Calculated properties

PtVSr2O6 [Fm-3m] | HSE06 (remark: doubtful: it includes the strain energy of another functional's geometry) | energy of formation -2.13 eV/atom
Al2CuRh [P4/mmm] | WC | energy of formation -0.65 eV/atom
Hg2Sr3P4 [C2/m] | SOGGA | energy of formation -0.73 eV/atom
SnAu [Immm] | r²SCAN (remark: doubtful: it relaxed to a cell whose proportions differ from the given one's by over 8%) | energy of formation -0.09 eV/atom; vs measured: SnAu (NiAs type, P63/mmc): formation enthalpy = -30.1 kJ/mol (298 K)